Simulation summary

PBEsol ΔSCF on r²SCAN+rVV10 geometries predicts that a surface Ti atom (bonded to 5 N, and to N of the adsorbate; 0.1 Å below the adsorbate-free surface's top heavy atom) beside intact adsorbed Zr(NMe2)4 on TiN(100) (clean surface) (at a coverage of 0.86/nm²) (remark: its lab check passed, but had no case like this) has a ΔBE(Ti 2p3/2) vs. the substrate peak of -0.10 eV.